- WSSe (Se-W-S upward) atop WSSe (S-W-Se upward) in the stacking halfway from AbA BcB to AbA CaC, anion sites in capitals, lowest plane first, at a biaxial strain of -2%: r2SCAN+rVV10 (remark: not checked against measurements) ΔE_tot w.r.t. AbA BcB stacking 11.61 meV per unit cell, vertical distance between the nearest atomic planes of adjacent layers 3.454 Å